Simulation summary

Q: What does PBEsol give for HfSiC2 (space group P63mc)?
A: The harmonic mean of the directional hole effective masses is 1.194 m_e.

Task: estimate the r2SCAN result for HfZr2N3 (space group No. 71) (+2% (100) biaxial strain).
Answer: mean atomic volume 12.2 A^3/atom

Task: estimate the PBE result for Sr6CN2S (space group No. 123).
Answer: minimum optical phonon frequency ω_min at the Γ point (imaginary modes negative) -159.3 cm-1

Q: What does LDA give for HfW3Mo2N6 (space group No. 12)?
A: The mean atomic volume is 10.0 A^3/atom.

Task: estimate the PBEsol result for Sr2HfTiO6 (space group P4/mmm) (at 10 GPa).
Answer: electron band mass 0.59 m_e

Q: What does PBE give for RuCo3 (space group No. 36)?
A: The mass per unit volume is 9.992 g/cm³, the nearest-neighbor distance averaged over all atoms is 2.491 Å, the unit cell dimension a is 8.144 Å, the unit-cell parameter b is 5.105 Å, the unit cell dimension c is 4.442 Å and the average distance from the Ru site to its 12 nearest neighbors is 2.542 Å.

Task: estimate the r2SCAN result for Cu3AsS4 (space group No. 31).
Answer: distance from S to its farthest first-shell neighbor 2.305 Å

Q: What does MACE-MPA-0 (machine-learned potential) give for beta-Si3N4 (P63/m symmetry prior to optimization)?
A: The second-order elastic constant C44 is 110.6 GPa.
In the lab, Si3N4 (P63/m) shows a C44 of 106 GPa (β, ceramic, single-crystal constants from X-ray elastic constants via Kröner model, pressureless sintered, X-ray diffraction sin²ψ).

Task: estimate the LDA result for hexagonal LiO (space group P63/mmc) (-0.75% biaxial strain in the (0001) plane) (remark: doubtful).
Answer: harmonic mean of the directional hole effective masses 2.712 m_e

Task: estimate the PBE+U result for FeNiGe2O6 (space group C2/c).
Answer: mean atomic volume 11.5 A^3/atom

Task: estimate the RPBE result for CrMoCN (space group R3m).
Answer: DOS near E_F (about ±0.2 eV) 0.398 states/eV per atom, mean carrier speed at the Fermi energy 3.401 10⁵ m/s, spin polarisation near the Fermi level -12.13 % and maximum site-projected spin moment 1.563 μ_B

Task: estimate the r2SCAN result for HgZnSe2 (space group No. 156) (ordered, space group P3m1, 38% unlike pairs).
Answer: formation energy per atom -0.51 eV/atom